## orthorhombic Ag<sub>5</sub>IrCa<sub>6</sub> (space group Cmmm)
r²SCAN+D3(BJ)-ATM results
DOS within ~0.4 eV of E<sub>F</sub>: 0.544 states/eV per atom

## tetragonal CoCr<sub>2</sub>B<sub>2</sub> (space group P4/mbm)
SevenNet-l3i5 (machine-learned potential) results
cell volume per atom: 8.9 Å³/atom

## tetragonal HfCs<sub>2</sub>Br<sub>5</sub>I (space group I4mm)
mTASK results
harmonic mean of the directional hole effective masses: 1.166 m_0

## Cd8S3Se5 (space group P3m1), neutral Cd vacancy (site 5 of 8), 48-atom cell, from the pure elements
GGA-PBEsol results
remark: doubtful
formation energy E<sub>f</sub>: 3.43 eV